[HSE06, on the structure from r²SCAN+U] CaMo2O4 (Fd-3m, no. 227): electronic dielectric constant = 4.43
[HSE06, on the structure from r²SCAN] Cu2MoO5 (C2/m, no. 12): electronic dielectric constant = 4.06
[DFT (r2SCAN)] Mg2GaPN4 (Pmn2_1, no. 31): electronic dielectric constant = 4.36, lowest optical phonon frequency ω_opt(Γ) = 156 cm^-1, max. Gamma-point phonon frequency (incl. LO/TO splitting) = 1023 cm^-1, average polar-mode frequency ⟨ω⟩ = 468 cm^-1
[r²SCANh] BaTi6O13 (C2/m): electronic dielectric constant = 4.56, lowest optical phonon frequency ω_opt(Γ) = 46 cm^-1, max. Gamma-point phonon frequency (incl. LO/TO splitting) = 1056 cm^-1